Calculated properties

| formula | space group | case | theory | n(0) (IPA) | zero-frequency birefringence at the independent-particle level | measured |
|---|---|---|---|---|---|---|
| CuAlGeSiAs4 | I-4 | gap: HSE06, wavelength: 193, thickness: 500 | r2SCAN with independent particles and HSE06's gap, at long wavelengths | 3.47 | 0.012 | - |
| FeMoO4 | P-1 | gap: own, wavelength: 633, thickness: 200 | r2SCAN+U with independent particles and r2SCAN+U's gap, at long wavelengths | 2.61 | 0.294 | - |
| triclinic VWO4 | P-1, No. 2 | gap: HSE06, wavelength: 633, thickness: 200 | r2SCAN+U with independent particles and HSE06's gap, at long wavelengths | 2.60 | 0.226 | - |
| orthorhombic CaYFeO4 | Cmc2_1, No. 36 | gap: G0W0, wavelength: 193, thickness: 500 | r2SCAN+U with independent particles and G0W0's gap, at long wavelengths | 2.11 | 0.054 | - |
| monoclinic In4SeS3 | Cc, No. 9 | gap: HSE06, wavelength: 633, thickness: 500 | r2SCAN with independent particles and HSE06's gap, at long wavelengths | 2.86 | 0.392 | - |
| Si3O6I | C2/m | gap: G0W0, wavelength: 589, thickness: 500 | r2SCAN with independent particles and G0W0's gap, at long wavelengths | 1.47 | 0.088 | - |
| monoclinic Hf2O3Se | P2_1, No. 4 | gap: HSE06, wavelength: 589, thickness: 500 | r2SCAN+rVV10 with independent particles and HSE06's gap, at long wavelengths | 2.38 | 0.099 | - |
| SrTa2Si4O14 | Cm | gap: HSE06, wavelength: 589, thickness: 500 | r2SCAN with independent particles and HSE06's gap, at long wavelengths | 1.71 | 0.085 | - |
| Ti9Sn4O26 | C2/m | gap: HSE06, wavelength: 589, thickness: 500 | r2SCAN with independent particles and HSE06's gap, at long wavelengths | 2.15 | 0.269 | - |
| rhombohedral Si2O3 (silicon sesquioxide) | R-3c, No. 167 | gap: HSE06, wavelength: 589, thickness: 500 | r2SCAN with independent particles and HSE06's gap, at long wavelengths | 1.61 | 0.021 | Si2O3 (phase not stated): refractive index = 1.57 (film, at 550 nm) |
| orthorhombic AlSbO4 (aluminum antimonate) | Cmmm, No. 65 | gap: G0W0, wavelength: 589, thickness: 500 | r2SCAN with independent particles and G0W0's gap, at long wavelengths | 1.82 | 0.071 | - |
| tetragonal Ta2O3Cl3 | P4/mmm, No. 123 | gap: G0W0, wavelength: 589, thickness: 500 | r2SCAN with independent particles and G0W0's gap, at long wavelengths | 1.73 | 0.021 | - |
| HgTi2O5 | P-1 | gap: HSE06, wavelength: 589, thickness: 500 | r2SCAN with independent particles and HSE06's gap, at long wavelengths | 2.21 | 0.249 | - |
| hexagonal IrTa3O9 | P6_322, No. 182 | gap: HSE06, wavelength: 589, thickness: 500 | r2SCAN with independent particles and HSE06's gap, at long wavelengths | 2.38 | 0.106 | - |
| Ti2O3 | Pbca | gap: own, wavelength: 880, thickness: 30 | r2SCAN+U with independent particles and r2SCAN+U's gap, at long wavelengths | 2.58 | 0.076 | - |
| monoclinic CaO2 (calcium peroxide) | C2/c, No. 15 | gap: HSE06, wavelength: 589, thickness: 500 | r2SCAN with independent particles and HSE06's gap, at long wavelengths | 1.75 | 0.195 | CaO2 (tetragonal, I4/mmm): refractive index = 1.895 (at 589 nm) |
| monoclinic Bi8TiF6 | P2_1/m, No. 11 | gap: HSE06, wavelength: 193, thickness: 500 | r2SCAN with independent particles and HSE06's gap, at long wavelengths | 3.38 | 0.807 | - |
| monoclinic K4Pr2Se2S5 | P2, No. 3 | gap: HSE06, wavelength: 589, thickness: 500 | r2SCAN with independent particles and HSE06's gap, at long wavelengths | 2.18 | 0.406 | - |